DFT results

Task: estimate the HSE06 result for the La_Ba defect (6-fold site) in Ba₄HfO₆ (R3̄c) (1 of 16 replaced).
Answer: largest spin moment on one atom 0.064 μB

Q: What does HSE06 give for Co₃CdN (Pm3̄m)?
A: The largest spin moment on one atom is 1.405 μB.